Simulation summary

compound	space group	functional	calculated energy band gap [eV]
CsLiBeBr4	P21/m	DFT-HSE06	5.52
Cd$_4$TeSe$_2$S	I$\bar{4}$2m, no. 121	GW (G₀W₀@r2SCAN)	1.77
BaZn2Si2O7	Cmcm	DFT-HSE06	5.27
potassium thallium bromide (KTl$_2$Br$_4$)	P2/m, no. 10	DFT-HSE06	0.60